Simulation summary

compound; space group; system; method; remark; result
Mg2La2Li2Si3Ge; C2; -; PBEsol; -; lowest optical phonon frequency at Γ (imaginary shown as negative) 87.43 cm^-1
Lu4S; R-3m, #166; -; r2SCAN; without LO-TO splitting; top zone-centre optical mode 294 cm^-1
ZnHg2Cd2Se5; R3m, #160; -1.2% biaxial strain in the (10-10) plane; Stillinger-Weber (force field); -; lowest optical phonon frequency at Γ (imaginary shown as negative) 30.25 cm^-1
AlSiAs; Cm, #8; -; AM05; -; volume per atom 22.1 Å³ per atom
GaZnCu; P-62m, #189; -; PET-OMat-S (machine-learned potential); -; "arithmetic mean of the Voigt and Reuss shear moduli 21.27 GPa; Hill-averaged Young's modulus 58.60 GPa; elastic stiffness c11 134.2 GPa; elastic stiffness c12 69.70 GPa; elastic stiffness c13 58.34 GPa; elastic stiffness c33 94.82 GPa"
MgCa2S3; P-3m1, #164; -; LMBJ; -; calculated VBM–CBM gap 3.54 eV
TiVGe4; C2/m, #12; -; PET-OMAD-S (machine-learned potential); -; volume per atom 15.0 Å³ per atom
NbHf2N2; R-3m, #166; -; r²SCAN+rVV10; -; DOS within ~0.2 eV of E_F 0.384 states/eV per atom